DFT results

crystal; symmetry; case; theory; calculated energy band gap [eV]
PbTe₂; Pnnm, no. 58; -; HSE; 0.71
CdGaSbTe(112̄0) surface; R3m, no. 160; slab thickness = 4.4 Å; HSE12s; 2.22